tetragonal Ge$_2$Si (I$\bar{4}$m2, no. 119) (+2% equibiaxial strain in (110)) was studied in GLLB-SC, where its conduction-band effective mass equals 0.27 m_0.
Within vdW-DF-cx, monoclinic Mo$_2$SSe$_2$Te (P2$_1$/m, no. 11) (+1.2% equibiaxial strain in (001)) is found to have a conduction-band effective mass of 0.72 m_0.
hexagonal BiTeF (P6$_3$mc, no. 186) was studied in LDA, where its conduction-band effective mass equals 0.25 m_0.
A freestanding sheet of tungsten disulfide (WS$_2$) was studied in r²SCAN, where its conduction-band effective mass equals 0.29 m_0.
InGaN2 (Cm) (-3% uniaxial strain along [001]) was studied in GGA-PBEsol, where its conduction-band effective mass equals 0.08 m_0.
rhombohedral cadmium manganese zinc telluride CdMn$_2$ZnTe$_4$ (R3m, no. 160) (under uniaxial strain of +0.8% in the [11$\bar{2}$0] direction) was studied in GGA-PBE (remark: doubtful: the gap is so narrow that the bands may be inverted), where its conduction-band effective mass equals 0.80 m_0.
Within PBE+D3(BJ), trigonal Hf$_4$S$_7$Se (P3m1, no. 156) is found to have a conduction-band effective mass of 0.54 m_0.
rhombohedral scandium gallium indium oxide ScGaIn$_2$O$_6$ (R3, no. 146) (+5.4% shear, axes [11$\bar{2}$0] and [0001]) was studied in GGA-PBEsol, where its conduction-band effective mass equals 0.28 m_0.
A freestanding sheet of indium gallium selenide In$_3$Ga$_5$Se$_8$ (biaxially strained in plane by +1%) was studied in LDA, where its conduction-band effective mass equals 0.15 m_0.
Within mBJ, GaAl7N8 (Cm) is found to have a conduction-band effective mass of 0.33 m_0.
orthorhombic B$_7$N$_2$P$_3$As$_2$ (Imm2, no. 44) was studied in GGA-PBE (remark: doubtful: the gap is so narrow that the bands may be inverted), where its conduction-band effective mass equals 0.32 m_0.
triclinic lithium silver gold chloride LiAgAu$_2$Cl$_8$ (P$\bar{1}$, no. 2) was studied in r²SCAN, where its conduction-band effective mass equals 1.08 m_0.
Within LDA, trigonal ScGe$_2$SbSe$_5$ (P3m1, no. 156) (-2.25% equibiaxial strain in (0001)) (remark: doubtful: the gap is so narrow that the bands may be inverted) is found to have a conduction-band effective mass of 0.58 m_0.
W3MoSe6Te2 (Pmm2) was studied in GGA-PBE, where its conduction-band effective mass equals 0.60 m_0.
Within LDA (VWN), monoclinic tin platinum sulfide SnPtS$_4$ (C2/m, no. 12) (+3% equibiaxial strain in (001)) is found to have a conduction-band effective mass of 0.42 m_0.
Within r²SCAN, monoclinic Sn$_2$STe (Pm, no. 6) is found to have a conduction-band effective mass of 0.19 m_0.
orthorhombic rubidium hydroxide (RbOH) (Cmcm, no. 63) was studied in LDA, where its conduction-band effective mass equals 0.39 m_0.
Within LDA, a freestanding sheet of InGe$_2$SbS$_5$ (biaxially strained in plane by +1.2%) is found to have a conduction-band effective mass of 0.23 m_0.
SnZnO2 (P4mm) was studied in PBE+D3(BJ) (remark: doubtful), where its conduction-band effective mass equals 0.32 m_0.
BiAlSe2Te (R3m) was studied in PBE+D3(BJ), where its conduction-band effective mass equals 0.23 m_0.
Within mBJ, titanium dioxide-II ((010) plane strained biaxially by +3%, remaining dimensions unchanged) (remark: doubtful) is found to have a conduction-band effective mass of 2.46 m_0. Experimentally, unstrained TiO2 (anatase, I41/amd) has an electron mass of 1 m_e (smallest effective mass, slightly oxygen-deficient).
Within GGA-PBEsol, a freestanding sheet of Mo$_2$SeS$_3$ (uniaxial strain ε$_{xx}$ = +0.8%, x ∥ shortest lattice vector) is found to have a conduction-band effective mass of 0.49 m_0.
Li2Mg2NP (R3m) was studied in GGA-PBE, where its conduction-band effective mass equals 0.19 m_0.
Within r²SCAN, cubic Ba$_2$BiSbO$_6$ (Fm$\bar{3}$m, no. 225) (-1.2% equibiaxial strain in (001)) is found to have a conduction-band effective mass of 0.33 m_0.
Within GGA-PBE, Mg4HfSiO8 (C2/m) (-1% uniaxial strain along [010]) is found to have a conduction-band effective mass of 0.42 m_0.
Within RPBE, Zr2Sn3S5Se5 (P3m1) is found to have a conduction-band effective mass of 0.65 m_0.
WSSe (P3m1) (+1.5% uniaxial strain along [11-20]) was studied in GFN1-xTB (tight binding), where its conduction-band effective mass equals 0.56 m_0.
trigonal GeSiO$_4$ (P321, no. 150) was studied in SCAN, where its conduction-band effective mass equals 0.57 m_0.
trigonal yttrium ytterbium aluminum oxide YYbAl$_2$O$_6$ (P$\bar{3}$m1, no. 164) was studied in GGA-PBEsol, where its conduction-band effective mass equals 0.39 m_0.
Within PBEsol+D3(BJ), Se (P3121) (+3% biaxial strain in the (0001) plane) is found to have a conduction-band effective mass of 0.08 m_0.
Within LDA, rhombohedral Cs$_4$ZrGeCl$_{12}$ (R$\bar{3}$m, no. 166) is found to have a conduction-band effective mass of 1.03 m_0.
monoclinic MoSeTe (Pm, no. 6) (+1.6% equibiaxial strain in (001)) was studied in rev-vdW-DF2 (remark: doubtful), where its conduction-band effective mass equals 0.78 m_0.